h-BN (space group P6$_3$/mmc, hexagonal), magnesium–nitrogen defect pair ($\mathrm{Mg_{B}}$–$\mathrm{N_{B}}$), at the measured lattice, charge 0, spin 1/2, about C1 symmetry, nucleus: B with 3 N at 1.43 to 1.47 Å, 2.45 Å from the atom with the most spin by DFT-HSE06 => ¹¹B nuclear quadrupole coupling eQV_zz/h 3.47 MHz, electric field gradient asymmetry parameter 0.30, Voronoi spin population of the atom 0.006 electrons, atomic s spin population ρ$_s$ (PAW sphere) -0.001 electrons